Q: What does r2SCAN (VASP) give for Sn on Si's site at the intrinsic stacking fault on (111) in SiC (F-43m) (charge 0)?
A: The relaxation volume (far from the fault) is 9.7 Å³.

Q: What does r2SCAN give for a vacancy of Si in diamond cubic Si (Fd-3m) (in its lowest form at each charge)?
A: The relaxation volume (charge +1, Fermi level at the valence band top) is -8.0 Å³, the relaxation volume (charge +1, Fermi level at the conduction band bottom) is -10.8 Å³, the slope of the formation energy with tensile biaxial strain in the (001) plane (charge +1, Fermi level at the valence band top, minimum over orientations) is 61 meV/%, the slope of the formation energy with tensile biaxial strain in the (001) plane (charge +1, Fermi level at the valence band top, maximum over orientations) is 61 meV/%, the slope of the formation energy with tensile strain under uniaxial stress along [110] (charge +1, Fermi level at the valence band top, minimum over orientations) is -5 meV/% and the slope of the formation energy with tensile strain under uniaxial stress along [110] (charge +1, Fermi level at the valence band top, maximum over orientations) is 62 meV/%.